Simulation summary

formula  symmetry  functional  remark  ⟨d⟩ from the Mn site to its 4 NNs [Å]
Cu2MnSnSSe3  Cm, #8  r²SCAN  -  2.510
Mn2CdHgS3Se  Pm, #6  HSE06  not the ground state  2.485